| compound | case | theory | remark | result |
|---|---|---|---|---|
| Zn + Te system (two neutral atoms in free space) | lowest electronic state found, relative to the separate atoms | scalar-relativistic r2SCAN | not checked against measurements | interatomic potential energy U(r) at r = 0.3 Å 9489.0 eV; interatomic potential energy U(r) at r = 0.35 Å 6377.9 eV; interatomic potential energy U(r) at r = 0.4 Å 4490.5 eV; interatomic potential energy U(r) at r = 0.45 Å 3187.9 eV; interatomic potential energy U(r) at r = 0.5 Å 2270.8 eV; interatomic potential energy U(r) at r = 0.6 Å 1241.5 eV |
| Be + I system (two neutral atoms in free space) | lowest electronic state found, relative to the separate atoms | scalar-relativistic CCSD(T) | not checked against measurements | interatomic potential energy U(r) at r = 0.125 Å 9673.7 eV; interatomic potential energy U(r) at r = 0.15 Å 7067.6 eV; interatomic potential energy U(r) at r = 0.2 Å 4174.0 eV; interatomic potential energy U(r) at r = 0.25 Å 2632.9 eV; interatomic potential energy U(r) at r = 0.35 Å 1206.8 eV; interatomic potential energy U(r) at r = 0.4 Å 873.0 eV |
| H + I system (two neutral atoms in free space) | lowest electronic state found, relative to the separate atoms | scalar-relativistic MP2 | not checked against measurements | interatomic potential energy U(r) at r = 0.25 Å 699.3 eV; interatomic potential energy U(r) at r = 0.3 Å 470.0 eV; interatomic potential energy U(r) at r = 0.35 Å 324.7 eV; interatomic potential energy U(r) at r = 0.4 Å 230.8 eV; interatomic potential energy U(r) at r = 0.45 Å 168.8 eV; interatomic potential energy U(r) at r = 0.5 Å 126.5 eV |
| Li + Ne system (two neutral atoms in free space) | lowest electronic state found, relative to the separate atoms | scalar-relativistic LDA | not checked against measurements | interatomic potential energy U(r) at r = 2 Å 0.073 eV; interatomic potential energy U(r) at r = 2.2 Å 0.041 eV; interatomic potential energy U(r) at r = 2.4 Å 0.021 eV; interatomic potential energy U(r) at r = 2.6 Å 0.006 eV; interatomic potential energy U(r) at r = 2.8 Å -0.006 eV |
| an isolated pair of neutral Zr and Pb atoms | lowest electronic state found, relative to the separate atoms | scalar-relativistic r2SCAN | not checked against measurements | interatomic potential energy U(r) at r = 0.35 Å 11001.9 eV; interatomic potential energy U(r) at r = 0.4 Å 7579.6 eV; interatomic potential energy U(r) at r = 0.45 Å 5305.8 eV; interatomic potential energy U(r) at r = 0.5 Å 3797.7 eV; interatomic potential energy U(r) at r = 0.6 Å 2095.9 eV; interatomic potential energy U(r) at r = 0.7 Å 1232.6 eV |
| Be + Tc system (two neutral atoms in free space) | lowest electronic state found, relative to the separate atoms | scalar-relativistic CCSD(T) | not checked against measurements; less sure, as one determinant describes the pair poorly | interatomic potential energy U(r) at r = 2 Å -0.213 eV |
| Cl + Ga system (two neutral atoms in free space) | lowest electronic state found, relative to the separate atoms | scalar-relativistic CCSD(T) | not checked against measurements | interatomic potential energy U(r) at r = 1.1 Å 50.58 eV; interatomic potential energy U(r) at r = 1.2 Å 31.97 eV; interatomic potential energy U(r) at r = 1.3 Å 19.23 eV; interatomic potential energy U(r) at r = 1.4 Å 10.59 eV; interatomic potential energy U(r) at r = 1.5 Å 4.824 eV; interatomic potential energy U(r) at r = 1.6 Å 1.035 eV |
| an isolated pair of neutral Ca and Sb atoms | lowest electronic state found, relative to the separate atoms | scalar-relativistic LDA | not checked against measurements | interatomic potential energy U(r) at r = 0.6 Å 1017.7 eV; interatomic potential energy U(r) at r = 0.7 Å 598.4 eV; interatomic potential energy U(r) at r = 0.8 Å 373.7 eV; interatomic potential energy U(r) at r = 0.9 Å 245.4 eV; interatomic potential energy U(r) at r = 1 Å 166.4 eV; interatomic potential energy U(r) at r = 1.1 Å 113.6 eV |
| He + S system (two neutral atoms in free space) | lowest electronic state found, relative to the separate atoms | scalar-relativistic PBE0 | not checked against measurements | interatomic potential energy U(r) at r = 0.6 Å 63.75 eV; interatomic potential energy U(r) at r = 0.7 Å 35.70 eV; interatomic potential energy U(r) at r = 0.8 Å 20.22 eV; interatomic potential energy U(r) at r = 0.9 Å 11.67 eV; interatomic potential energy U(r) at r = 1 Å 6.972 eV; interatomic potential energy U(r) at r = 1.1 Å 4.419 eV |
| an isolated pair of neutral Zn and Zr atoms | lowest electronic state found, relative to the separate atoms | scalar-relativistic ωB97M-V | not checked against measurements | interatomic potential energy U(r) at r = 1.3 Å 36.96 eV; interatomic potential energy U(r) at r = 1.4 Å 25.01 eV; interatomic potential energy U(r) at r = 1.5 Å 17.11 eV; interatomic potential energy U(r) at r = 1.6 Å 11.89 eV; interatomic potential energy U(r) at r = 1.8 Å 5.668 eV; interatomic potential energy U(r) at r = 2 Å 2.560 eV |
| an isolated pair of neutral Y and Ir atoms | lowest electronic state found, relative to the separate atoms | scalar-relativistic MP2 | not checked against measurements | interatomic potential energy U(r) at r = 0.35 Å 10144.5 eV; interatomic potential energy U(r) at r = 0.4 Å 6979.0 eV; interatomic potential energy U(r) at r = 0.7 Å 1061.9 eV; interatomic potential energy U(r) at r = 0.9 Å 379.2 eV; interatomic potential energy U(r) at r = 1 Å 228.1 eV |
| an isolated pair of neutral Be and Y atoms | lowest electronic state found, relative to the separate atoms | scalar-relativistic Hartree-Fock | not checked against measurements | interatomic potential energy U(r) at r = 0.8 Å 94.69 eV; interatomic potential energy U(r) at r = 0.9 Å 62.37 eV; interatomic potential energy U(r) at r = 1 Å 41.17 eV; interatomic potential energy U(r) at r = 1.1 Å 27.47 eV; interatomic potential energy U(r) at r = 1.2 Å 18.72 eV; interatomic potential energy U(r) at r = 1.3 Å 13.14 eV |
| As + Os system (two neutral atoms in free space) | lowest electronic state found, relative to the separate atoms | scalar-relativistic LDA | not checked against measurements; lacks spin-orbit coupling, which matters here | interatomic potential energy U(r) at r = 1 Å 188.1 eV; interatomic potential energy U(r) at r = 1.1 Å 116.5 eV; interatomic potential energy U(r) at r = 1.2 Å 71.44 eV; interatomic potential energy U(r) at r = 1.3 Å 43.19 eV; interatomic potential energy U(r) at r = 1.4 Å 24.93 eV; interatomic potential energy U(r) at r = 1.5 Å 12.72 eV |
| P + In system (two neutral atoms in free space) | lowest electronic state found, relative to the separate atoms | scalar-relativistic CCSD(T) | not checked against measurements | interatomic potential energy U(r) at r = 1.2 Å 46.93 eV; interatomic potential energy U(r) at r = 1.3 Å 30.95 eV; interatomic potential energy U(r) at r = 1.4 Å 20.26 eV; interatomic potential energy U(r) at r = 1.5 Å 12.96 eV; interatomic potential energy U(r) at r = 1.6 Å 7.949 eV; interatomic potential energy U(r) at r = 1.8 Å 2.283 eV |
| V + Ir system (two neutral atoms in free space) | lowest electronic state found, relative to the separate atoms | scalar-relativistic CCSD(T) | not checked against measurements; lacks spin-orbit coupling, which matters here | interatomic potential energy U(r) at r = 1 Å 132.5 eV; interatomic potential energy U(r) at r = 1.1 Å 78.00 eV; interatomic potential energy U(r) at r = 1.2 Å 44.88 eV; interatomic potential energy U(r) at r = 1.3 Å 24.14 eV; interatomic potential energy U(r) at r = 1.4 Å 11.69 eV; interatomic potential energy U(r) at r = 1.5 Å 4.320 eV |
| Ni + Pt system (two neutral atoms in free space) | lowest electronic state found, relative to the separate atoms | scalar-relativistic LDA | not checked against measurements | interatomic potential energy U(r) at r = 0.35 Å 7689.9 eV; interatomic potential energy U(r) at r = 0.4 Å 5205.2 eV; interatomic potential energy U(r) at r = 0.45 Å 3650.6 eV; interatomic potential energy U(r) at r = 0.5 Å 2625.4 eV; interatomic potential energy U(r) at r = 0.6 Å 1391.1 eV; interatomic potential energy U(r) at r = 0.7 Å 753.0 eV |
| Be + Bi system (two neutral atoms in free space) | lowest electronic state found, relative to the separate atoms | scalar-relativistic Hartree-Fock | not checked against measurements | interatomic potential energy U(r) at r = 0.45 Å 783.3 eV; interatomic potential energy U(r) at r = 0.5 Å 587.5 eV; interatomic potential energy U(r) at r = 0.6 Å 348.9 eV; interatomic potential energy U(r) at r = 0.7 Å 211.5 eV |
| N + Ta system (two neutral atoms in free space) | lowest electronic state found, relative to the separate atoms | scalar-relativistic Hartree-Fock | not checked against measurements | interatomic potential energy U(r) at r = 0.2 Å 8079.7 eV; interatomic potential energy U(r) at r = 0.25 Å 4923.8 eV; interatomic potential energy U(r) at r = 0.3 Å 3205.2 eV; interatomic potential energy U(r) at r = 0.35 Å 2154.3 eV; interatomic potential energy U(r) at r = 0.4 Å 1484.9 eV; interatomic potential energy U(r) at r = 0.45 Å 1052.1 eV |
| Se + Lu system (two neutral atoms in free space) | lowest electronic state found, relative to the separate atoms | scalar-relativistic ωB97M-V | not checked against measurements | interatomic potential energy U(r) at r = 0.35 Å 8345.3 eV; interatomic potential energy U(r) at r = 0.4 Å 5649.9 eV; interatomic potential energy U(r) at r = 0.45 Å 3965.7 eV; interatomic potential energy U(r) at r = 0.5 Å 2855.0 eV; interatomic potential energy U(r) at r = 0.6 Å 1519.4 eV; interatomic potential energy U(r) at r = 0.7 Å 836.6 eV |
| Ru + Ir system (two neutral atoms in free space) | lowest electronic state found, relative to the separate atoms | scalar-relativistic LDA | not checked against measurements | interatomic potential energy U(r) at r = 0.9 Å 396.8 eV; interatomic potential energy U(r) at r = 1 Å 235.7 eV |
| Ne + Ru system (two neutral atoms in free space) | lowest electronic state found, relative to the separate atoms | scalar-relativistic ωB97M-V | not checked against measurements | interatomic potential energy U(r) at r = 0.5 Å 878.0 eV; interatomic potential energy U(r) at r = 0.6 Å 476.8 eV; interatomic potential energy U(r) at r = 0.7 Å 273.2 eV; interatomic potential energy U(r) at r = 0.8 Å 167.0 eV; interatomic potential energy U(r) at r = 0.9 Å 106.4 eV; interatomic potential energy U(r) at r = 1 Å 68.89 eV |
| C + Sr system (two neutral atoms in free space) | lowest electronic state found, relative to the separate atoms | scalar-relativistic Hartree-Fock | not checked against measurements | interatomic potential energy U(r) at r = 1.5 Å 6.291 eV; interatomic potential energy U(r) at r = 1.6 Å 4.648 eV; interatomic potential energy U(r) at r = 1.8 Å 1.483 eV; interatomic potential energy U(r) at r = 2 Å -0.673 eV |
| an isolated pair of neutral Br and In atoms | lowest electronic state found, relative to the separate atoms | scalar-relativistic r2SCAN | not checked against measurements | interatomic potential energy U(r) at r = 1.3 Å 53.06 eV; interatomic potential energy U(r) at r = 1.4 Å 34.52 eV; interatomic potential energy U(r) at r = 1.5 Å 21.96 eV; interatomic potential energy U(r) at r = 1.6 Å 13.33 eV; interatomic potential energy U(r) at r = 1.8 Å 3.311 eV; interatomic potential energy U(r) at r = 2 Å -1.348 eV |
| Na + As system (two neutral atoms in free space) | lowest electronic state found, relative to the separate atoms | scalar-relativistic ωB97M-V | not checked against measurements | interatomic potential energy U(r) at r = 1.1 Å 38.07 eV; interatomic potential energy U(r) at r = 1.2 Å 25.62 eV; interatomic potential energy U(r) at r = 1.3 Å 17.73 eV; interatomic potential energy U(r) at r = 1.4 Å 12.52 eV; interatomic potential energy U(r) at r = 1.5 Å 8.962 eV; interatomic potential energy U(r) at r = 1.6 Å 6.477 eV |